Simulation summary

formula	system	theory	remark	change in zero-point energy on sublimation [kJ/mol]
solid In(tBu)3	P21/c molecular crystal with 4 formula units in the primitive unit cell	rev-vdW-DF2	this method missed its lab check on differences between like compounds	-3.0
solid Mn(C7H11)(PMe3)(CO)2 (C7H11 has SMILES C=C(C)[CH-]C(=C)C)	molecular crystal, orthorhombic, sp. gr. Pnma, 4 f.u. per unit cell	rev-vdW-DF2	this method missed its lab check on differences between like compounds	-4.6
sublimation 1/2 Mg2(C8H11N2)2(tBu)2(s) → MgC12H20N2(g) (C8H11N2 has SMILES CC(C)N=Cc1ccc[n-]1)	1 formula unit per primitive cell of the P-1 molecular crystal	rev-vdW-DF2	this method missed its lab check on differences between like compounds	-3.6